## CaLuCuFeO5 (Pmmm)
r²SCAN+U results
atomic volume: 11.8 Å3/atom